DFT results

## oxidative-addition intermediate for RhCl3(g) + N2H4(g) → Rh(NH2)2Cl3(g), singlet, with both the reactant and the product bonds
ωB97X-D3(BJ) results
remark: a ground state's spin is unsure
entropy at 298 K and 1 bar relative to the separated reactants: -179.7 J/(mol K)

## product complex of the gas-phase ligand exchange Ir(acac)(cod) + AlI3 → Ir(cod)I + Al(acac)I2, singlet; acac: acetylacetonate, cod: 1,5-cyclooctadiene
ωB97X-D3(BJ) results
entropy at 298 K and 1 bar relative to the separated reactants: -197.4 J/(mol K)
Ir-Al distance (additional bond between the two reactants): 2.49 Å
Ir-Al Mayer bond order (additional bond between the two reactants): 0.64
Ir-I distance (additional bond between the two reactants): 2.62 Å
Ir-I Mayer bond order (additional bond between the two reactants): 0.71
total Hirshfeld charge on the first reactant's atoms: 0.15 e

## product complex of the gas-phase ligand exchange Hf(N(CH3)2)4 + SiH(CH3)3 → HfH(N(CH3)2)3 + Si(CH3)3(N(CH3)2), spin-zero state
ωB97X-D3(BJ) results
entropy at 298 K and 1 bar relative to the separated reactants: -207.8 J/(mol K)
total Hirshfeld charge on the first reactant's atoms: 0.02 e

## reactant complex of the gas-phase abstraction Rh(EtCp)(cod) + H → Rh(cyclo[C(CHCH3)CHCHCHCH])(cod) + H2, doublet; cod: 1,5-cyclooctadiene
ωB97X-D3(BJ) results
entropy at 298 K and 1 bar relative to the separated reactants: -83.4 J/(mol K)
Rh-H distance (additional bond between the two reactants): 1.56 Å
Rh-H Mayer bond order (additional bond between the two reactants): 0.84
total Hirshfeld charge on the first reactant's atoms: 0.09 e
net spin population on the first reactant's atoms: 1.00

## precursor complex in the gas-phase ligand metathesis of TiHCl3 with AlH3 giving TiH2Cl2 and AlH2Cl, spin-zero state
ωB97X-D3(BJ) results
entropy at 298 K and 1 bar relative to the separated reactants: -164.7 J/(mol K)
Ti-Al distance (additional bond between the two reactants): 2.48 Å
Ti-Al Mayer bond order (additional bond between the two reactants): 0.65
Ti-H distance (additional bond between the two reactants): 1.93 Å
Ti-H Mayer bond order (additional bond between the two reactants): 0.36
H-Al distance (additional bond between the two reactants): 1.66 Å

## the product complex of the gas-phase abstraction Ga(C2H5)3 + O → Ga(CH3CH)(C2H5)2 + OH, triplet
ωB97X-D3(BJ) results
entropy at 298 K and 1 bar relative to the separated reactants: -90.1 J/(mol K)
Ga-O distance (additional bond between the two reactants): 1.82 Å
Ga-O Mayer bond order (additional bond between the two reactants): 1.08
total Hirshfeld charge on the first reactant's atoms: 0.42 e
net spin population on the first reactant's atoms: 1.96

## product complex of the gas-phase abstraction Cu(dmap)2 + OH → Cu(CH3N(CH3)CH2C(CH3)O)(dmap) + H2O, singlet; dmap: 1-dimethylamino-2-propoxide
ωB97X-D3(BJ) results
entropy at 298 K and 1 bar relative to the separated reactants: -118.0 J/(mol K)
total Hirshfeld charge on the first reactant's atoms: 0.23 e

## reactant complex of the gas-phase oxidative addition TaHCp2 + N2H4 → TaH(NH2)2Cp2, S = 1
ωB97X-D3(BJ) results
entropy at 298 K and 1 bar relative to the separated reactants: -130.6 J/(mol K)
total Hirshfeld charge on the first reactant's atoms: 0.04 e
net spin population on the first reactant's atoms: 1.96

## product complex of the gas-phase ligand exchange Nb((CH3)3CN)(N(CH3)2)3 + SiH2I2 → Nb((CH3)3CN)(N(CH3)2)2I + SiH2IN(CH3)2, spin-zero state
ωB97X-D3(BJ) results
entropy at 298 K and 1 bar relative to the separated reactants: -229.0 J/(mol K)
N-Si distance (additional bond between the two reactants): 1.96 Å
N-Si Mayer bond order (additional bond between the two reactants): 0.57
total Hirshfeld charge on the first reactant's atoms: 0.43 e

## entrance-channel complex of the gas-phase SiF(OH)3 + H2O → Si(OH)4 + HF protolysis, spin-zero state
ωB97X-D3(BJ) results
entropy at 298 K and 1 bar relative to the separated reactants: -133.5 J/(mol K)
total Hirshfeld charge on the first reactant's atoms: -0.05 e

## reactant complex of the gas-phase ligand exchange PtH(CH3)(cod) + BH3 → PtH2(cod) + BH2CH3, singlet; cod: 1,5-cyclooctadiene
ωB97X-D3(BJ) results
entropy at 298 K and 1 bar relative to the separated reactants: -162.7 J/(mol K)
Pt-B distance (additional bond between the two reactants): 2.26 Å
Pt-B Mayer bond order (additional bond between the two reactants): 0.29
H-B distance (additional bond between the two reactants): 1.30 Å
H-B Mayer bond order (additional bond between the two reactants): 0.62
total Hirshfeld charge on the first reactant's atoms: 0.37 e

## reactant complex of the gas-phase ligand exchange YCp3 + AlCl3 → YCp2Cl + AlCpCl2, spin-zero state
ωB97X-D3(BJ) results
entropy at 298 K and 1 bar relative to the separated reactants: -167.0 J/(mol K)
total Hirshfeld charge on the first reactant's atoms: 0.38 e

## the reactant complex of the gas-phase ligand exchange Ta(CH3)3Cl2 + AlCl3 → Ta(CH3)2Cl3 + Al(CH3)Cl2, singlet
ωB97X-D3(BJ) results
entropy at 298 K and 1 bar relative to the separated reactants: -181.1 J/(mol K)
Cl-Al distance (additional bond between the two reactants): 2.25 Å
Cl-Al Mayer bond order (additional bond between the two reactants): 0.70
total Hirshfeld charge on the first reactant's atoms: 0.18 e

## post-reactive complex for Nb(CH3)2F3 + Al(CH3)3 → Nb(CH3)3F2 + Al(CH3)2F (ligand exchange, gas phase), spin-zero state
ωB97X-D3(BJ) results
entropy at 298 K and 1 bar relative to the separated reactants: -180.9 J/(mol K)
F-Al distance (additional bond between the two reactants): 1.81 Å
F-Al Mayer bond order (additional bond between the two reactants): 0.58
total Hirshfeld charge on the first reactant's atoms: 0.00 e

## reactant complex of the gas-phase reaction Ta(N(CH3)2)5 + SiH3OH → Ta(N(CH3)2)4(OSiH3) + HN(CH3)2, singlet; second reactant: a molecular model of a lone silanol, in its smallest model; surface modeled: silica
ωB97X-D3(BJ) results
entropy at 298 K and 1 bar relative to the separated reactants: -174.8 J/(mol K)
total Hirshfeld charge on the first reactant's atoms: -0.15 e

## product complex of the gas-phase protolysis Nb((CH3)3CN)(N(CH3)2)3 + H2O2 → Nb((CH3)3CN)(N(CH3)2)2(OOH) + HN(CH3)2, spin-zero state
ωB97X-D3(BJ) results
entropy at 298 K and 1 bar relative to the separated reactants: -162.5 J/(mol K)
N-H distance (additional bond between the two reactants): 1.66 Å
N-H Mayer bond order (additional bond between the two reactants): 0.15
total Hirshfeld charge on the first reactant's atoms: 0.20 e

## reactant complex of the gas-phase protolysis Pt(CH3)CpF2 + HF → PtCpF3 + CH4, spin-zero state
ωB97X-D3(BJ) results
entropy at 298 K and 1 bar relative to the separated reactants: -129.2 J/(mol K)
F-H distance (additional bond between the two reactants): 1.49 Å
F-H Mayer bond order (additional bond between the two reactants): 0.16
total Hirshfeld charge on the first reactant's atoms: 0.16 e

## the reactant complex of the gas-phase abstraction ScCl3 + GeH3 → ScCl2 + GeH3Cl, doublet
ωB97X-D3(BJ) results
entropy at 298 K and 1 bar relative to the separated reactants: -128.5 J/(mol K)
Sc-Ge distance (additional bond between the two reactants): 2.90 Å
Sc-Ge Mayer bond order (additional bond between the two reactants): 0.44
total Hirshfeld charge on the first reactant's atoms: -0.24 e
net spin population on the first reactant's atoms: 0.33

## product complex of the gas-phase abstraction Ni(tmeda)Cl2 + Cl → Ni(CH3N(CH3)CH2CHN(CH3)CH3)Cl2 + HCl, doublet; tmeda: tetramethylethylenediamine
ωB97X-D3(BJ) results
remark: spin-contaminated
entropy at 298 K and 1 bar relative to the separated reactants: -93.2 J/(mol K)
total Hirshfeld charge on the first reactant's atoms: 0.18 e
net spin population on the first reactant's atoms: 1.00

## the reactant complex of the gas-phase insertion BBr3 + GeH2 → BBr2GeH2Br, singlet
ωB97X-D3(BJ) results
entropy at 298 K and 1 bar relative to the separated reactants: -145.6 J/(mol K)
B-H distance (additional bond between the two reactants): 1.29 Å
B-H Mayer bond order (additional bond between the two reactants): 0.59
total Hirshfeld charge on the first reactant's atoms: -0.16 e

## the product complex of the gas-phase protolysis Hf(N(CH3)2)4 + CH3OH → Hf(N(CH3)2)3(CH3O) + HN(CH3)2, singlet
ωB97X-D3(BJ) results
entropy at 298 K and 1 bar relative to the separated reactants: -170.4 J/(mol K)
total Hirshfeld charge on the first reactant's atoms: 0.13 e

## the product complex of the gas-phase ligand exchange SnCl4 + Ga(CH3)3 → Sn(CH3)Cl3 + Ga(CH3)2Cl, singlet
ωB97X-D3(BJ) results
entropy at 298 K and 1 bar relative to the separated reactants: -150.9 J/(mol K)
Cl-Ga distance (additional bond between the two reactants): 2.50 Å
Cl-Ga Mayer bond order (additional bond between the two reactants): 0.35
total Hirshfeld charge on the first reactant's atoms: -0.15 e

## entrance-channel complex of the gas-phase Nb(CH3O)5 + HCOOH → Nb(CH3O)4(HCOO) + CH3OH protolysis, spin-zero state
ωB97X-D3(BJ) results
entropy at 298 K and 1 bar relative to the separated reactants: -163.0 J/(mol K)
total Hirshfeld charge on the first reactant's atoms: 0.11 e

## the reactant complex of the gas-phase abstraction RuF5 + CH3 → RuF4 + CH3F, quintet
ωB97X-D3(BJ) results
entropy at 298 K and 1 bar relative to the separated reactants: -139.6 J/(mol K)
Ru-C distance (additional bond between the two reactants): 2.43 Å
Ru-C Mayer bond order (additional bond between the two reactants): 0.52
total Hirshfeld charge on the first reactant's atoms: -0.25 e
net spin population on the first reactant's atoms: 3.33